Crystal  Symmetry  Case  Functional  Result
MgCd7Te16  P-4  -  AMSET without the carriers' screening of phonons (r²SCAN's bands fitted to HSE06's, with spin-orbit coupling)  mobility of electrons at 900 K by AMSET 17 cm²/(V s); peak power factor with electrons at 900 K by AMSET 15.0 μW/(cm K²); Seebeck coefficient with 10¹⁹ electrons per cm³ at 900 K by AMSET -444 μV/K; peak figure of merit with electrons at 900 K for an assumed lattice 0.84; mobility of electrons at 900 K by AMSET along the second-best axis 13 cm²/(V s); rate at which polar phonons scatter electrons in the pure crystal at 900 K 129.9 per ps
cubic MoO3  I23, cubic  temperature: 900, bands: hse06, carriers: electrons, doping: 19  AMSET without the carriers' screening of phonons (r²SCAN's bands fitted to HSE06's, with spin-orbit coupling)  mobility of electrons at 900 K by AMSET 8 cm²/(V s); mobility of electrons at 900 K by AMSET along the second-best axis 8 cm²/(V s); share of polar phonons in the pure crystal's scattering of electrons at 900 K 98 %; rate at which polar phonons scatter electrons in the pure crystal at 900 K 286.1 per ps; mobility with 10¹⁹ electrons per cm³ at 900 K by AMSET 8 cm²/(V s); conductivity with 10¹⁹ electrons per cm³ at 900 K by AMSET 12 S/cm